tetragonal Ta2NbBr7 in I4/mmm, No. 139
functional: r2SCAN+D4
mass density: 5.81 g/cm^3
E_hull (compound itself excluded from the hull): 36 meV atom⁻¹

olivine LiScGeO4
functional: r2SCAN
mass density: 3.95 g/cm^3
E_hull (compound itself excluded from the hull): 5 meV atom⁻¹
E_coh: 5.67 eV/atom

cubic CoO2 in Pa-3, No. 205
functional: r2SCAN+U
mass density: 6.31 g/cm^3
E_hull (compound itself excluded from the hull): 189 meV atom⁻¹

trigonal K2SeBr6 in P-3, No. 147
functional: optB86b-vdW
mass density: 3.72 g/cm^3

RbTlTe in P213
functional: r2SCAN+rVV10
mass density: 5.41 g/cm^3
E_hull (compound itself excluded from the hull): 73 meV atom⁻¹
E_coh: 2.62 eV/atom

rhombohedral Hg2NiWO6 in R3, No. 146
functional: r2SCAN+U
mass density: 8.54 g/cm^3
E_hull (compound itself excluded from the hull): 227 meV atom⁻¹

trigonal RbRh2VTe6 in P-31m, No. 162
functional: r2SCAN+rVV10
mass density: 5.60 g/cm^3
E_hull (compound itself excluded from the hull): 93 meV atom⁻¹
E_coh: 3.77 eV/atom
D(EF): 0.43 per eV per atom

monoclinic Pb3UO6 in P21/c, No. 14
functional: r2SCAN+rVV10
mass density: 9.66 g/cm^3
E_hull (compound itself excluded from the hull): 49 meV atom⁻¹
E_coh: 5.33 eV/atom

tetragonal Ti2ReO6 in P42/mnm, No. 136
functional: r2SCAN
mass density: 6.59 g/cm^3
E_coh: 6.43 eV/atom
D(EF): 0.155 per eV per atom

rhombohedral ZnCrF6 in R-3, No. 148
functional: r2SCAN+U
mass density: 4.02 g/cm^3
E_hull (compound itself excluded from the hull): -34 meV atom⁻¹

tetragonal SmCd2Ga2 in I4/mmm, No. 139
functional: r2SCAN
mass density: 8.00 g/cm^3
E_hull (compound itself excluded from the hull): 17 meV atom⁻¹
D(EF): 0.22 per eV per atom

trigonal NiMn2I2 in P-3m1, No. 164
functional: r2SCAN+rVV10
mass density: 5.91 g/cm^3
E_hull (compound itself excluded from the hull): 504 meV atom⁻¹
E_coh: 3.05 eV/atom
D(EF): 0.35 per eV per atom

FeNi5 in C2/m
functional: r2SCAN
mass density: 9.02 g/cm^3
E_hull (compound itself excluded from the hull): 30 meV atom⁻¹
E_coh: 4.71 eV/atom
D(EF): 0.80 per eV per atom

orthorhombic Li4IrO4 in Pmmm, No. 47
functional: r2SCAN
mass density: 4.94 g/cm^3
E_hull (compound itself excluded from the hull): 147 meV atom⁻¹
E_coh: 4.32 eV/atom

orthorhombic NdAgAs2 in Pnma, No. 62
functional: r2SCAN
mass density: 7.61 g/cm^3
E_hull (compound itself excluded from the hull): -11 meV atom⁻¹
D(EF): 0.11 per eV per atom

orthorhombic NaTaO3 in Cmcm, No. 63
functional: r2SCAN
mass density: 7.11 g/cm^3
E_hull (compound itself excluded from the hull): -55 meV atom⁻¹
E_coh: 6.41 eV/atom
lab value: NaTaO3 (perovskite type, Pnma): density 7.119 g/cm³ (X-ray cell volume)

orthorhombic RbNd2CuS4 in Cmcm, No. 63
functional: PBE
mass density: 4.58 g/cm^3
E_hull (compound itself excluded from the hull): -25 meV atom⁻¹

monoclinic TiOF in P21/c, No. 14
functional: r2SCAN+U
mass density: 4.28 g/cm^3
E_hull (compound itself excluded from the hull): 11 meV atom⁻¹
lab value: TiOF (rutile, P42/mnm): density 4.22 g/cm³ (X-ray density, X-ray cell)

monoclinic Ra(N3)2 in C2/m, No. 12
functional: r2SCAN
mass density: 4.04 g/cm^3
E_coh: 4.48 eV/atom

FeHfF6 in Fm-3m
functional: PBEsol
mass density: 4.38 g/cm^3
D(EF): 0.87 per eV per atom

orthorhombic LiAlSe2 in Pna21, No. 33
functional: r2SCAN+rVV10
mass density: 3.47 g/cm^3
E_hull (compound itself excluded from the hull): -91 meV atom⁻¹
E_coh: 3.94 eV/atom

La6CoBi2 in P21/c
functional: r2SCAN
mass density: 7.08 g/cm^3
E_coh: 4.25 eV/atom
D(EF): 0.781 per eV per atom

MgZr5Cu2 in P4/mmm
functional: r2SCAN
mass density: 6.31 g/cm^3
E_hull (compound itself excluded from the hull): 70 meV atom⁻¹
E_coh: 4.78 eV/atom
D(EF): 0.74 per eV per atom

orthorhombic LiEuBr3 in Pnma, No. 62
functional: r2SCAN
mass density: 4.94 g/cm^3
E_hull (compound itself excluded from the hull): 0 meV atom⁻¹
E_coh: 3.64 eV/atom

hexagonal Tc2OsBe3 in P63/mmc, No. 194
functional: r2SCAN
mass density: 10.40 g/cm^3
E_hull (compound itself excluded from the hull): 89 meV atom⁻¹
E_coh: 5.59 eV/atom
D(EF): 0.27 per eV per atom

orthorhombic PtUTe in Imm2, No. 44
functional: PBE
mass density: 13.30 g/cm^3
E_hull (compound itself excluded from the hull): 268 meV atom⁻¹
E_coh: 5.18 eV/atom
D(EF): 2.10 per eV per atom

monoclinic Na2ZnCo2O5 in C2/m, No. 12
functional: r2SCAN
mass density: 5.47 g/cm^3
E_hull (compound itself excluded from the hull): 35 meV atom⁻¹
E_coh: 4.29 eV/atom

cubic LiNi6CoO8 in Fm-3m, No. 225
functional: r2SCAN+U
mass density: 6.34 g/cm^3

cubic SrAg6O8 in Fm-3m, No. 225
functional: r2SCANh
mass density: 5.76 g/cm^3

orthorhombic Ni2CuB in Cmcm, No. 63
functional: r2SCAN
mass density: 8.45 g/cm^3
E_hull (compound itself excluded from the hull): 85 meV atom⁻¹
E_coh: 4.98 eV/atom
D(EF): 0.48 per eV per atom

Rh2BeAl in Fm-3m
functional: r2SCAN
mass density: 8.39 g/cm^3
E_hull (compound itself excluded from the hull): 12 meV atom⁻¹
E_coh: 5.48 eV/atom
D(EF): 0.22 per eV per atom

double perovskite La2CoMnO6 in P21/c, No. 14
functional: PBE
mass density: 6.78 g/cm^3
E_hull (compound itself excluded from the hull): -7 meV atom⁻¹
E_coh: 6.06 eV/atom